First-principles data

crystal & case & theory & remark & result \\
\hline
O on N's site with added H near the interface of Al2O3 on Al0.25Ga0.75N(0001) & d = 3.6 Å into Al0.25Ga0.75N, interface 1: Ga-polar Al0.25Ga0.75N(0001)/Al2O3 & hybrid DFT (HSE06) & one site in one model; a metastable level; the passivant doesn't stay bonded at the defect; this method missed its lab check & +2/+1 trap level above the Al0.25Ga0.75N valence band edge 3.42 eV; +1/0 trap level above the Al0.25Ga0.75N valence band edge 1.12 eV \\
an N vacancy with added Cl near the interface of Si3N4 on the polar faces of Al0.25Ga0.75N & 1.2 Å into the amorphous Si3N4 from interface 1, the metal face, (0001), of Al0.25Ga0.75N against Si3N4 & TASK & one site in one model; includes a wider rearrangement of the stack; the same calculation in HSE06 missed its lab check & +2/0 trap level above the Al0.25Ga0.75N valence band edge 2.90 eV \\
interstitial O at the interfaces of SiO2 on both polar surfaces of Al0.25Ga0.75N & 5.1 Å into the Al0.25Ga0.75N from interface 2, the N face, (000-1), of Al0.25Ga0.75N against SiO2, bonded to 2 Al + 2 Ga at charge +2, bonded to 3 Al at charge -2 & hybrid DFT (HSE06) & one site in one model; a metastable level; not converged with the cell's size; this method missed its lab check & -1/-2 trap level above the Al0.25Ga0.75N valence band edge 2.12 eV; EC − Et (-1/-2, Al0.25Ga0.75N) 1.60 eV; thermodynamic transition level ε(-1/-2) relative to the valence band maximum of amorphous SiO2 3.07 eV; EC − Et (-1/-2, a-SiO2) 4.41 eV \\